DFT results

Within rev-vdW-DF2, 3R-WS2 [R3m] (+1.2% uniaxial strain along [11-20]) is found to have a calculated band gap of 1.0 eV. When unstrained WS2 (3R, R3m) is measured, the optical gap is 2.07 eV.